Simulation summary

Cu2Si2O5 (I4/mmm) by r2SCAN+U -> V/N 16.6 Å^3/atom
Ω-MoU$_{2}$, (0001) slab by r2SCAN+rVV10 -> specific surface energy 2.59 J/m²